Calculated properties

Formula & Case & Functional & Remark & Vacuum level offset between the modified and unmodified surfaces (modified minus unmodified), referenced to the bulk-like region of the slab [eV] \\
\hline
monolayer MoS2 with 8.6 S per nm² replaced by Cl & 1.40 nm² slab cell & RPBE//r²SCAN+rVV10 & a rebuilt layer, which a real surface needn't reach & -0.85 \\
hydroxylated α-Al2O3(0001), with 15.3 bridging OH per nm², after replacing 15.3 OH per nm² by F & 1.37 nm² cell & RPBE//r²SCAN+rVV10 & - & 3.31 \\
(101) surface of α-cristobalite SiO2 with 4.9 single silanols per nm², after replacing 1.2 OH per nm² with Cl & 1.63 nm² slab cell & rev-vdW-DF2//r²SCAN+rVV10 & - & 0.13 \\
hydroxylated anatase TiO2(001) at 4.7 terminal OH per 100 Å² after adsorbing 4.7 HCl per 100 Å² & 1.28 nm² slab cell & RPBE//r²SCAN+rVV10 & - & 0.66 \\
Si(111) terminated with 1 ML H (one per top Si atom) and carrying an extra 1.7 H/nm² & 1.15 nm² slab cell & RPBE//r²SCAN+rVV10 & a rebuilt layer, which a real surface needn't reach; r2SCAN+rVV10 missed its lab check on level shifts & 0.13 \\
(010) surface of β-Ga2O3, hydroxylated with 5.8 terminal and 5.8 bridging OH groups per nm², following adsorption of 0.7 HF per nm² & 1.37 nm² slab cell & RPBE//r²SCAN+rVV10 & - & 0.22 \\
otherwise bare amorphous InGaZnO4 slab carrying 1.7 adsorbed HF per nm² & 1.16 nm² slab cell & HSE06//r²SCAN+rVV10 & a rebuilt layer, which a real surface needn't reach; one patch of a glass that a learned potential made & -0.54 \\
OH-covered m-HfO2(-111) with 2.3 nm⁻² on-top and 2.3 nm⁻² bridge-bonded OH, after one-for-one Br-for-OH exchange of 1.5 OH nm⁻² & 1.31 nm² slab cell & rev-vdW-DF2//r²SCAN+rVV10 & - & 0.20 \\
AlN(10-10), with one OH on each top Al and one H on each top N, after adsorbing 4.3 HCl per nm² & 0.93 nm² cell & HSE06//r²SCAN+rVV10 & a rebuilt layer, which a real surface needn't reach; the starting surface has a lower form & 1.71 \\
a rearranged form of amorphous Si3N4 with F and NH, after replacing 0.9 N per nm² by 3 F each & 1.16 nm² cell & HSE06//r²SCAN+rVV10 & one patch of a glass that a learned potential made & 0.27 \\
4H-SiC(0001), with one H on each top Si atom, after adsorbing 6.1 O per nm² & 0.98 nm² slab cell & RPBE//r²SCAN+rVV10 & a rebuilt layer, which a real surface needn't reach; on the hexagonally stacked one of this polytype's two terraces; r2SCAN+rVV10 missed its lab check on level shifts; this coverage is unstable against its neighbours, or a lower structure was missed & -2.06 \\
rearranged hydroxylated h-La2O3(0001) (OH-terminated) + 3.3 adsorbed HF/nm² & 1.20 nm² slab cell & rev-vdW-DF2//r²SCAN+rVV10 & a rebuilt layer, which a real surface needn't reach & 0.36 \\
fluorinated bixbyite In2O3(111), with 3.4 bridging F per nm², after replacing 0.6 O per nm² by 2 F each & 1.78 nm² slab cell & HSE06//r²SCAN+rVV10 & - & 0.01 \\
rearranged OH-terminated amorphous Ta2O5 after adsorption of 6.3 HF/nm² & 1.27 nm² slab cell & RPBE//r²SCAN+rVV10 & a rebuilt layer, which a real surface needn't reach; one patch of a glass that a learned potential made & 1.05 \\
InP(110) + 2.7 F/nm² (adsorbed on the bare surface) & 1.47 nm² slab cell & rev-vdW-DF2//r²SCAN+rVV10 & a rebuilt layer, which a real surface needn't reach; r2SCAN+rVV10 missed its lab check on level shifts & -0.02 \\
bare 2×1-reconstructed diamond(100), dimers symmetric, following hydrogen adsorption to 11.9 × 10¹⁴ cm⁻² & 1.01 nm² slab cell & r²SCAN+rVV10 & r2SCAN+rVV10's magnetism here may be an artefact; this method missed its lab check on level shifts & -2.03 \\
clean (110) surface of GaAs following HF adsorption to a coverage of 6.7 molecules/nm² & 1.35 nm² slab cell & rev-vdW-DF2//r²SCAN+rVV10 & r2SCAN+rVV10 missed its lab check on level shifts & 1.56 \\
initially bare (-111) surface of monoclinic ZrO2 with sulfur replacing 10.5 oxygen atoms per square nanometer & 1.33 nm² slab cell & r²SCAN+rVV10 & a rebuilt layer, which a real surface needn't reach & 1.26 \\
initially bare GaN(10-10), after adsorbing 1.0 HF per nm² & 0.99 nm² cell & rev-vdW-DF2//r²SCAN+rVV10 & - & 0.43 \\
initially bare wurtzite ZnO(10-10), after adsorbing 4.5 HF per nm² & 1.34 nm² cell & r²SCAN+rVV10 & a rebuilt layer, which a real surface needn't reach & 0.81 \\
initially bare Ge(100), with buckled dimers (p(2×2)), after adsorbing 6.3 H per nm² & 1.28 nm² cell & HSE06//r²SCAN+rVV10 & r2SCAN+rVV10 missed its lab check on level shifts & -0.15 \\
Si0.5Ge0.5(100), with OH on each dimer's Si and H on its Ge, on alternate sides of the row, after replacing 0.8 OH per nm² by Cl & 1.23 nm² slab cell & RPBE//r²SCAN+rVV10 & one random arrangement of the alloy; r2SCAN+rVV10 missed its lab check on level shifts & 0.52 \\
clean (100) surface of MgO following HBr adsorption to a coverage of 0.7 molecules/nm² & 1.41 nm² slab cell & rev-vdW-DF2//r²SCAN+rVV10 & - & 0.95 \\